Simulation summary

CuSn2ZnO4 (P4mm), at 8 GPa by optB86b-vdW -> density of states within about 0.2 eV of the Fermi energy 0.220 states/eV per atom
Ni by r2SCAN meta-GGA -> density of states within about 0.2 eV of the Fermi energy 1.305 states/eV per atom, average band velocity magnitude at EF 3.367 10⁵ m/s, spin polarization near EF -78.11 %, G_Hill 105.6 GPa, Young's modulus E in the Hill approximation 273.0 GPa, C11 308.9 GPa [experimental value: shear modulus 75 GPa (fcc), Young's modulus 210 GPa (approximate), C11 246.5 GPa (single crystal, 293 K, adiabatic)]
Mn2P (P-62m) by GGA-PBE -> density of states within about 0.2 eV of the Fermi energy 0.875 states/eV per atom, spin polarization near EF 49.10 %, largest local magnetic moment (spin contribution) 2.606 μ_B [experimental value: ordered moment 0.02 μB (hexagonal, for Mn, 4.2 K, Mn I site)]
Zr2Zn (I4/mmm) by WC -> density of states within about 0.2 eV of the Fermi energy 1.090 states/eV per atom, average band velocity magnitude at EF 3.285 10⁵ m/s
Ni6Sn2BiSb (Pmm2) by GGA-PBEsol -> density of states within about 0.2 eV of the Fermi energy 0.520 states/eV per atom
Au2Ni3Sb2 (Cm) by GGA-PBE -> density of states within about 0.2 eV of the Fermi energy 0.580 states/eV per atom
SnC (P6_3/mmc) by SCAN (remark: doubtful) -> density of states within about 0.2 eV of the Fermi energy 0.065 states/eV per atom
NbZrO4 (P4/mmm) by GGA-PBE -> density of states within about 0.2 eV of the Fermi energy 0.717 states/eV per atom